Computed values

[PBEsol] ordered MoS1.5Te0.5, ultrathin sheet, isotropic in-plane strain of +3%: ionization potential = 5.42 eV
[r²SCAN] BiSb3Se6, ultrathin sheet: ionization potential = 5.63 eV
[r²SCAN] PTeAsSe2, ultrathin sheet (remark: doubtful): ionization potential = 4.76 eV
[TPSS] BiSb3Se2Te4, sheet: ionization potential = 5.07 eV
[PBE+rVV10L] Mo2SSe3, sheet, +2.25% biaxial strain in its plane (remark: doubtful): ionization potential = 5.39 eV
[PBE] Hf3S4Se2, ultrathin sheet: ionization potential = 5.84 eV
[r²SCAN] ordered InSe0.5S0.5, ultrathin sheet, isotropic in-plane strain of +1.5% (remark: doubtful): ionization potential = 6.27 eV
[PBEsol] WMoSe4, sheet, +2% biaxial strain in its plane: ionization potential = 5.34 eV
[LDA] Sb2S3, ultrathin sheet: ionization potential = 5.92 eV
[PBEsol] SnSc2Se4, ultrathin sheet (remark: doubtful): ionization potential = 5.50 eV
[LDA] Pb2SSe, sheet (remark: doubtful): ionization potential = 4.50 eV
[PBEsol] GeSe, sheet, -2% biaxial strain in its plane (remark: doubtful: the k-points may have missed a band edge, or a crossing of bands): ionization potential = 3.99 eV
[LDA] HfSn3Se6S2, sheet: ionization potential = 6.25 eV
[HSE06] SbInSeTe2, sheet (remark: doubtful): ionization potential = 5.07 eV
[RPBE] ordered AlSe0.5S0.5, ultrathin sheet, isotropic in-plane strain of +3%: ionization potential = 5.80 eV
[HSE06] SnZnSSe, ultrathin sheet, +2% in-plane uniaxial strain perpendicular to the shortest lattice vector, other dimensions fixed (remark: doubtful): ionization potential = 5.33 eV